* polar Pca2₁ Hf0.5Zr0.5O2 with cation-site Y and anion-site H fractions of 3.12% and 1.56% respectively, stress-free, one quasi-random Zr16Hf15YO63H cell, uniform polarization reversal through the tetragonal structure: DFT-PBEsol (remark: the same calculation in r2SCAN+rVV10 missed its lab check; real films switch at far lower fields) intrinsic coercive field for forward switching, from the steepest slope of the energy path 12.2 MV/cm, intrinsic switching field from the maximum slope of the energy path, backward 12.3 MV/cm
* thermal ALD cycle CoH(PF3)4 / purge / HCOOH / purge for Co on Co(0001), doses: 10 Pa for 2 s then 100 Pa for 10 s, with 5 s purges: a mean-field microkinetic model on r²SCAN+rVV10//rev-vdW-DF2 (worse than guessing on published processes) (remark: this model missed its lab check; unlimited, CVD-like growth from an endless supply of gas, with solid Co2P favoured; not yet steady) net Co GPC at 300 °C 0.40 atoms/nm², net Co GPC at 400 °C 0.80 atoms/nm²
* β-Ga2O3, Ga-site Cd, on the Ga site with 6 O neighbours at a mean 2.00 Å, net spin 2 μB at charge +1 and 1 μB at charge 0: DFT-HSE06 (remark: such energies were too low in their lab check) vertical emission energy for radiative electron capture at charge state +1 2.90 eV
* Mo interstitial in a-TiSi2O6, charge 0, mean over cells: r²SCAN+rVV10 on r²SCAN geometries (remark: not checked against measurements; a learned potential made the glass; charge or spin leaves the guest in some cells; an electronic state is unsure) energy barrier to migrate 10 Å from the most stable site 2.73 eV
* CoSi (P213), Cl bound to the Si vacancy, Cl next to 7 Co and 3 Si, including the vacancy's formation, Cl taken from Cl2 gas, removed Si referred to the pure element: PBEsol on rescaled r²SCAN geometries (remark: not checked against measurements) solution energy E_sol excluding zero-point energy 4.34 eV, dissolution energy with r2SCAN zero-point correction 4.37 eV
* clean AlN(0001)-(2×2) surface with Al adatoms, reaction GaCl3(g) → GaCl2* + Cl* (dissociative adsorption; GaCl2 goes to the Al rest atom and Cl to the Al adatom) at an adatom and the nearest rest atom (bare Al and bare Al), 1.00 nm² cell: r²SCAN+rVV10 (remark: other bonds change too) change in zero-point energy from the separated reactants to the product 0.01 eV
* 4H-SiC, Si-site Be, 4H polytype, charge -1, Cs symmetry: HSE06 at r²SCAN's lattice average distance between the defect Be atom and 3 neighboring C atoms 1.827 Å
* the aqueous oxidation of the Ge-Si bond of GeH(SiH3)2-SiH3 (a cluster model of SiGe) by H2SO5, 3 further explicit waters, etchant at 1 mol/L, its parts already together, one-step oxidation: ωB97M-V/SMD//B3LYP-D4 (remark: this method missed its lab check; probably too high, as this functional overestimates saddles with a long O-O bond; ωB97M-V's barriers for Ge and SiGe are far above those from measured etch rates) overall free-energy barrier ΔG‡ (25 °C, largest climb from the reactants or any earlier minimum) 134.3 kJ/mol, log10 of the pseudo-first-order Eyring rate constant per bond in s⁻¹ at 25 °C and 1 mol/L preassociated etchant -10.7
* amorphous In-Ga-Zn oxide (In:Ga:Zn = 1:4:1), O atom (bonded to 1 In and 2 Ga; 2.92 Å from the defect) at an O vacancy holding one H (charge +1; as H on metal; the missing O was bonded to 1 In, 1 Ga and 1 Zn; nearest metals Ga at 1.9 Å, In at 2.2 Å, Zn at 2.2 Å, Ga at 3.4 Å and Ga at 3.6 Å): HSE06 on r²SCAN geometries (remark: such values missed their lab check; a learned potential made the glass) ¹⁷O QCC (C_Q) 5.98 MHz
* rutile SnO2 (P42/mnm), Bi on Sn's site, in its lowest form at each charge: DD-r²SCAN (remark: the supercell may bias an open shell's anisotropy; not checked against measurements) dE_f/dε for biaxial strain in the (001) plane, tension positive, q = 0 -120 meV/%, dE_f/dε (uniaxial stress ∥ [100], tensile ε > 0, q = 0) -24 meV/%
* zinc-blende Si0.5Ge0.5, Si-site Nb, an ordered alloy, charge 0, spin 1/2, about D2d symmetry, nucleus: Si with 4 Ge at 2.39 to 2.40 Å, 7.85 Å from the atom with the most spin, mean of 8 alike: DD-PBE0 on HSE06 geometries (remark: the isotropic part lacks core polarization) ²⁹Si isotropic hyperfine coupling constant -1.41 MHz, anisotropic ²⁹Si hyperfine constant b (A∥ = a + 2b) 0.10 MHz
* clean TiN(100) surface, Cl atom (bonded to Ti of the surface; one of 2 alike) of intact adsorbed GaCl3, coverage 0.86 per nm²: RPBE ΔSCF on r²SCAN+rVV10 geometries (remark: its lab check passed, but had no case like this; partly dissociated, with a bond stretched by over 18%; at best metastable, as a reacted form is lower) Cl 2p3/2 binding energy (referenced to the Fermi level, calibrated to one measured line) 198.15 eV
* the reaction SiBr3Cl* → SiBr3* + Cl* on Sc/Si-terminated ScSi(010) (axes c < a < b): r²SCAN+rVV10//rev-vdW-DF2 (remark: the same calculation in rev-vdW-DF2 missed its lab check; the path may rise further; it probably has a faster way to split; only an estimate, as no saddle converged; further bonds break past the saddle) forward barrier E_a,fwd, referenced to the adsorbed reactant 0.00 eV, saddle-point energy with respect to the gaseous reactant -3.12 eV
* tetragonal SrTiO3(001) with TiO2 termination, initially bare, after uptake of 9.9 HCl/nm², 1.21 nm² cell: r²SCAN+rVV10 (remark: a rebuilt layer, which a real surface needn't reach) mean Bader charge of lifted surface Sr bonded to 5 Cl from the added atoms, before modification 1.62 e, final mean Bader charge on lifted surface Sr with 5 bonds to added Cl 1.64 e, mean d(Sr–O) of intact back bonds before modification (lifted surface Sr bearing 5 added Cl) 2.678 Å, ⟨d(Sr–O)⟩ after modification (unbroken back bonds, lifted surface Sr bound to 5 added Cl) 2.946 Å
* amorphous multicomponent oxide with In, Ga and Zn cations in a mole ratio of 5:1:6, O atom (of those within 4 Å) whose 1s level changes most at an O vacancy (charge +2): r²SCAN with a full core hole (remark: such values missed their lab check; a learned potential made the glass; some sites aren't minima in HSE06; some sites include a lasting rearrangement of the glass) mean O K-edge center-of-mass shift with respect to the defect-free structure at the same site, 5 sites bonded to 1 In, 1 Ga and 2 Zn -0.09 eV, site-averaged oxygen K-edge X-ray absorption centroid shift (5 sites bonded to 1 indium and 3 zinc atoms, each referenced to the same atom without the defect) -0.16 eV
* gas-phase reaction [Cu(iPr-amd)]2 → 2 Cu(iPr-amd), iPr-amd: N,N'-diisopropylacetamidinato: a collision-limit estimate on ωB97M(2)//PBE0-D3(BJ) (remark: not checked against measurements; the functionals disagree widely) upper-limit estimate of log10(k_∞ / s⁻¹) at T = 200 °C -27.1, upper-limit estimate of log10(k_∞ / s⁻¹) at T = 300 °C -18.6, upper-limit estimate of log10(k_∞ / s⁻¹) at T = 400 °C -12.7